First-principles data

DFT-r2SCAN predicts that SnCd2GeP4 in I-4, tetragonal has a ΔE_f of -0.17 eV atom⁻¹. r2SCAN+U predicts that Cu2GdNaF8 in I422, tetragonal has a ΔE_f of -2.93 eV atom⁻¹. DFT-HSE06 gives CdCaO2 in R-3m, rhombohedral a ΔE_f of -2.03 eV atom⁻¹. DFT-r2SCAN predicts that Be2MgSe3 in Cc, monoclinic has a ΔE_f of -1.07 eV atom⁻¹. DFT-HSE06 predicts that In4CdP4Se in R3m, rhombohedral has a ΔE_f of -0.41 eV atom⁻¹. DFT-HSE06 predicts that dolomite-type BaTiB2O6 has a ΔE_f of -2.94 eV atom⁻¹. DFT-r2SCAN predicts that Ta2CN in P4/mmm, tetragonal has a ΔE_f of -0.84 eV atom⁻¹. DFT-r2SCAN predicts that Sn7SiO16 in Immm, orthorhombic has a ΔE_f of -1.94 eV atom⁻¹. DFT-r2SCAN gives Al2CoFe4 in R-3m, rhombohedral a ΔE_f of -0.21 eV atom⁻¹. DFT-r2SCAN gives ZrNb2C2 in R3m a ΔE_f of -0.70 eV atom⁻¹. r2SCAN+U gives Na2Cu5Ge4O14 in P-1 a ΔE_f of -1.49 eV atom⁻¹. DFT-r2SCAN predicts that AlCo3Lu2 in R-3m, rhombohedral has a ΔE_f of -0.30 eV atom⁻¹. r2SCAN+rVV10 gives Al2K2Te3S in C2, monoclinic a ΔE_f of -1.04 eV atom⁻¹. DFT-r2SCAN predicts that HgO in P63mc has a ΔE_f of -0.23 eV atom⁻¹. As measured, HgO (red, Pnma) has a formation enthalpy of -0.468 eV/atom (298 K). DFT-r2SCAN gives Ba6CuAg in P-31c a ΔE_f of -0.03 eV atom⁻¹. r2SCAN+rVV10 gives Zr3ON in R-3, rhombohedral a ΔE_f of -2.02 eV atom⁻¹.